crystal	case	functional	remark	transition level below conduction band (+1/-1) [eV]
Cl on O's site in amorphous InGaZnO4 (cooled at 3 K/ps)	at an O site originally bonded to Zn at 2.02 Å, In at 2.07 Å, Zn at 2.10 Å, In at 2.12 Å	HSE06 (relaxed in HSE06)	a learned potential made the glass; not checked against measurements; one site in one model; the ion has left its site, so it's more like an interstitial near a neutral vacancy; includes a lasting rearrangement of the glass	-0.70